Crystal & Symmetry & Theory & Remark & Result \\
\hline
lithium aluminum silicide LiAlSi & P4/nmm & GGA-PBEsol & - & net magnetic moment 0.00 μB per atom \\
BaCuSbTe3 & Pmn21 & an independent-particle absorption spectrum (r²SCAN, shifted to HSE06's gap) & 0.48 eV above the gap & photon energy at which absorption reaches 1 per μm 1.55 eV \\